[PBEsol on r2SCAN+rVV10 geometries] rutile TiO2 with 1 Ca for Ti and 2 Ta for Ti in 16 formula units, lowest arrangement found, stress-free, space group P1, the ideal rutile cell's axes a ≤ b (remark: not checked against measurements; the rutile cell can't hold a distortion that may lower it): mean Ta Born charge Z* parallel to a = 7.55 e, mean Ta BEC along b = 7.75 e, site-averaged BEC of Ta along c = 8.32 e, mean O Born charge Z* parallel to a = -3.00 e, mean O BEC along b = -3.00 e, site-averaged BEC of O along c = -3.58 e
[PBEsol on r2SCAN+rVV10 geometries] Ta/N co-doped CaTiO3 perovskite (1 Ta replacing Ti and 1 N replacing O per 8 f.u.), lowest-energy configuration found, zero stress, space group P1, pseudocubic axes with a ≤ b ≤ c (remark: not checked against measurements): mean Ta Born charge Z* parallel to a = 7.28 e, mean Ta BEC along b = 7.37 e, site-averaged BEC of Ta along c = 8.85 e, mean O Born charge Z* parallel to a = -3.14 e, mean O BEC along b = -3.15 e, site-averaged BEC of O along c = -3.04 e
[PBEsol on r2SCAN+rVV10 geometries] anatase TiO2:Er,Ta (1 Er and 1 Ta at Ti sites, 8-formula-unit cell), most stable of the configurations tested, unstressed, P1 space group, axes in the ideal anatase setting with a ≤ b (remark: not checked against measurements): mean Ta Born charge Z* parallel to a = 8.74 e, mean Ta BEC along b = 7.19 e, site-averaged BEC of Ta along c = 6.96 e, mean O Born charge Z* parallel to a = -3.15 e, mean O BEC along b = -3.04 e, site-averaged BEC of O along c = -2.68 e
[PBEsol on r2SCAN+rVV10 geometries] perovskite SrHfO3:Mg,Ta (1 Mg_Hf + 2 Ta_Hf per 8 f.u.), stress-free P-1 structure, most stable ordering found, pseudocubic frame with a ≤ b ≤ c (remark: not checked against measurements): mean Ta Born charge Z* parallel to a = 6.94 e, mean Ta BEC along b = 6.41 e, site-averaged BEC of Ta along c = 6.42 e, mean Hf Born charge Z* parallel to a = 5.72 e, mean Hf BEC along b = 5.82 e, site-averaged BEC of Hf along c = 5.81 e
[PBEsol on r2SCAN+rVV10 geometries] rutile cell of 8 TiO2 formula units in which 1 Be and 2 Ta occupy Ti sites, most stable ordering identified (Cm), optimized at zero stress, undistorted rutile axes labeled so that a ≤ b (remark: not checked against measurements; the rutile cell is partly reconstructed): mean Ta Born charge Z* parallel to a = 7.47 e, mean Ta BEC along b = 8.04 e, site-averaged BEC of Ta along c = 7.07 e, mean Ti Born charge Z* parallel to a = 5.26 e, mean Ti BEC along b = 5.64 e, site-averaged BEC of Ti along c = 6.79 e
[PBEsol on r2SCAN+rVV10 geometries] anatase TiO2:Gd,Ta (1 Gd and 1 Ta at Ti sites, 8-formula-unit cell), most stable of the configurations tested, unstressed, P1 space group, axes in the ideal anatase setting with a ≤ b (remark: not checked against measurements): mean Ta Born charge Z* parallel to a = 8.83 e, mean Ta BEC along b = 7.16 e, site-averaged BEC of Ta along c = 7.07 e, mean O Born charge Z* parallel to a = -3.13 e, mean O BEC along b = -3.02 e, site-averaged BEC of O along c = -2.67 e
[PBEsol on r2SCAN+rVV10 geometries] anatase TiO2 with 1 Al for Ti and 1 Ta for Ti in 16 formula units, lowest arrangement found, stress-free, space group Pmm2, the ideal anatase cell's axes a ≤ b (remark: not checked against measurements): mean Ta Born charge Z* parallel to a = 5.90 e, mean Ta BEC along b = 7.42 e, site-averaged BEC of Ta along c = 6.97 e, mean O Born charge Z* parallel to a = -3.14 e, mean O BEC along b = -3.15 e, site-averaged BEC of O along c = -2.76 e